First-principles data

compound & symmetry & system & functional & remark & result \\
\hline
amorphous In-Ga-Zn oxide (In:Ga:Zn = 2:1:3) & - & O atom (bonded to 2 In and 2 Zn at 1.96 to 2.51 Å), defect-free, quenched sample 2 & HSE06 on r2SCAN geometries & such values missed their lab check; a learned potential made the glass; the sign means little, as η is near 1 & C_Q(¹⁷O) 3.27 MHz \\
Rh_6 on clean W-terminated WC(0001) & - & energetically preferred flat adsorption geometry & r2SCAN+rVV10 & - & minimum intra-cluster Rh-Rh bond length 2.72 Å; minimum distance to surface W atoms 2.51 Å; net Bader charge of the cluster -3.17 e; total Hirshfeld spin moment of the cluster 0.0 Bohr magnetons; adhesion energy of the cluster to the support, without cluster relaxation energy (positive = attractive) 24.93 eV \\
wet-etch step in which aqueous H$_{2}$PO$_{4}$⁻ breaks the Si-O bond of the SiO$_{2}$ cluster model Si(OSiH$_{3}$)(OH)$_{2}$-OSiH$_{3}$ & - & 1 M etchant, 3 more waters treated explicitly, associative channel & PBE0-D3(BJ)/SMD//B3LYP-D4 & this method missed its lab check & relative Gibbs energy of the pre-reactive complex (25 °C, separated reactants as zero) 5.9 kJ/mol; free energy of the Si–O bond-forming transition state TS1 relative to the isolated reactants at 25 °C 47.9 kJ/mol; Gibbs energy of the addition intermediate at 25 °C measured from the isolated reactants 36.3 kJ/mol; Gibbs free energy of TS2 (Si–O bond cleavage with H transfer) relative to the separated reactants at 25 °C 53.9 kJ/mol; G$_{rel}$ of the product complex (25 °C, reference: infinitely separated reactants) 5.7 kJ/mol \\
reaction Rh(hfac)* → Rh(CF3C(O)CC(CF3)O)* + H* on Rh(111) & - & hfac: hexafluoroacetylacetonate & harmonic transition-state theory on r2SCAN+rVV10//rev-vdW-DF2 & the same calculation in rev-vdW-DF2 missed its lab check on barriers; the slab's lower magnetic state isn't used & log10 of the forward rate constant in s⁻¹ at 200 °C 3.2; log10 of the forward rate constant in s⁻¹ at 300 °C 4.9; log10 of the forward rate constant in s⁻¹ at 400 °C 6.2; log10 of the reverse rate coefficient in s⁻¹ per surface site at 300 °C, for unit coverages of the reacting species 2.4 \\
a-Si$_{3}$N$_{4}$ with 4.3 NH$_{2}$/nm² and 4.3 NH/nm² & - & reaction [C7H5O2]* + Ru(tmm)(CO)3 → [C7H5O2]Ru(tmm)(CO)2* + CO (Ru(tmm)(CO)3 = tricarbonyl(trimethylenemethane)ruthenium) at a full inhibitor layer of benzoic acid (bound by PhCOOH + NH2* → C7H5O2* + NH3; 4.3 per nm²), 1.16 nm² periodic slab model & ωB97M-V//r2SCAN+rVV10 & not checked against measurements; from a constrained structure, not a true saddle; its edge-sharing tetrahedra may be unusually reactive; one patch of a glass that a learned potential made; the slab has a lower form & apparent activation energy relative to the separated reactants 4.84 eV; activation barrier relative to the adsorbed state 5.41 eV \\
gaseous YH(OMe)2 & - & name: hydridodimethoxoyttrium & ωB97X-D3(BJ) & - & zero point energy (ZPE) 2.359 eV \\
bare α-Al2O3(0001) & - & surface Al atom (bonded to 3 O, and to N of the adsorbate; 0.3 Å above the adsorbate-free surface's top heavy atom) beside intact adsorbed NH3, coverage 0.73 per nm² & r2SCAN ΔSCF on r2SCAN+rVV10 geometries & - & Al 2p3/2 binding energy shift relative to the substrate peak -0.26 eV; initial-state part of BE(Al 2p3/2) − BE(substrate Al 2p3/2) -0.72 eV; final-state contribution to the Al 2p3/2 core-level shift relative to the substrate peak 0.46 eV \\
RhAl (rhodium aluminide) & Pm$\bar{3}$m & freestanding 2.32-nm-thick (110)-oriented thin film, thickness 11 ML, temperature 300 K, current direction [001] & PBEsol on rescaled r2SCAN geometries & not checked against measurements & G$_{ball}$/W 15.4 G₀/nm; area-specific ballistic conductance G$_{bal}$/A 0.515 ×10¹⁵ S/m²; ballistic conductance per unit area relative to bulk 1.07; fraction of bulk conductivity at the same constant scattering time 0.892 \\
gas-phase ion-pair dissociation e⁻ + SCl$_{3}$ → SCl$_{2}$⁺ + Cl⁻ + e⁻ & - & - & B2GP-PLYP-D3(BJ)//ωB97X-D3(BJ) & not checked against measurements & thermodynamic threshold (T = 0 K) 6.57 eV \\
diamond cubic silicon & - & vanadium hopping between interstitial positions, path: the lowest for long-range travel, charge +2 & HSE & the same calculation in r2SCAN missed its lab check & migration volume (positive if pressure raises the barrier) 7.6 Å³; lowest slope of migration energy vs. tensile biaxial strain in the (001) plane among hop orientations -64 meV/%; rate of change of the diffusion barrier with equibiaxial tensile strain in the (001) plane, highest value over orientations -48 meV/%; min. dE_m/dε over orientations (uniaxial stress ∥ [110], tensile ε > 0) -47 meV/%; (∂E$_{m}$/∂ε)_max over orientations, uniaxial stress along [110], tension positive 2 meV/% \\
wurtzite-structure GaN with 50% of its cation sites occupied by In & - & zero stress, single Ga$_{24}$In$_{24}$N$_{48}$ SQS, homogeneous polarization switching via the nonpolar h-BN-like phase & r2SCAN+rVV10 & this method missed its lab check; real films switch at far lower fields & forward intrinsic coercive field (maximum-slope estimate from the switching path) 33.2 MV/cm; theoretical intrinsic coercivity from the steepest slope of the polarization-reversal path, backward 33.1 MV/cm \\
wurtzite-structure AlN with 8.33% of its cation sites occupied by Sc & - & (0001) film, ε$_{xx}$ = ε$_{yy}$ = -3%, single SQS cell (Al$_{44}$Sc$_{4}$N$_{48}$), single ferroelectric domain & r²SCAN & not checked against measurements & elastic constant C$_{11}$ 427 GPa; elastic constant C$_{12}$ 181 GPa; elastic constant C$_{13}$ 122 GPa; elastic constant C$_{33}$ 417 GPa; elastic constant C$_{44}$ 100 GPa \\
amorphous In-Ga-Zn-O (In:Ga:Zn = 5:1:6) & - & O atom (neighbours Zn at 1.97 Å (which has 3 O), Zn at 1.99 Å (4 O), Zn at 2.00 Å (4 O), In at 2.33 Å (6 O); 2.31 Å from the defect) at an O vacancy (charge +1; the missing O was bonded to 4 Zn; nearest metals Zn at 1.8 Å, Zn at 1.8 Å, Zn at 1.9 Å, Zn at 2.1 Å and Ga at 3.4 Å) & HSE06 on r2SCAN geometries & not checked against measurements; a learned potential made the glass; it may ionize in a larger cell; this form is never the stable one in HSE06 & ¹⁷O a$_{iso}$ -50.0 MHz; principal ¹⁷O hyperfine coupling constant of smallest magnitude -42.5 MHz; ¹⁷O hyperfine coupling A$_{yy}$ (intermediate-magnitude principal value) -42.7 MHz; largest-magnitude principal component of the oxygen-17 hyperfine interaction -64.8 MHz \\
the reaction SiCl2N(C(CH3)(NCH(CH3)2))(CH(CH3)2)* → SiClN(C(CH3)(NCH(CH3)2))(CH(CH3)2)* + Cl* on Ni/Si-terminated NiSi(111) & - & - & harmonic transition-state theory on RPBE//rev-vdW-DF2 & the barrier may be too low, as DFT didn't follow the whole path & log10 of the forward rate constant in s⁻¹ at 200 °C 8.0; log10 of the forward rate constant in s⁻¹ at 300 °C 8.8; log10 of the forward rate constant in s⁻¹ at 400 °C 9.3 \\
amorphous form of InGaZnO$_{4}$ & - & Ga atom (bonded to 5 O; 2.67 Å from the defect) at interstitial H (charge -1; as H on metal; nearest metals In at 2.1 Å, In at 2.1 Å, Zn at 2.7 Å, Ga at 2.7 Å and In at 2.7 Å) & HSE06 on r2SCAN geometries & such values missed their lab check; a learned potential made the glass; usually not the lowest form at this charge & gallium-71 quadrupolar coupling C_Q 21.9 MHz \\
alpha-quartz SiO2 & P3221 & P on O's site, net spin 1 μB at charge +4 and 0 μB at charge +3, in a metastable form at charge +4 & r²SCAN & it has rearranged away from the named sites; one charge is never the lowest (negative U); an unsure charge correction; one charge would lose its carrier to a band; such values missed their lab check & relaxation energy in charge state +3, from the equilibrium geometry of charge state +4 2.84 eV \\